Task: estimate the r2SCAN+rVV10 result for Si/Mo(110) (single adatom).
Answer: shortest distance to an Mo atom at the transition state of the lowest-barrier hop 2.41 Å, height h at the TS of the most favorable hop, above the top atom of the clean surface 1.89 Å, QTAIM (Bader) charge at the saddle point of the lowest-barrier hop -0.25 e and abs(μ_spin) on the adatom (Hirshfeld, easiest-hop saddle) 0.00 Bohr magnetons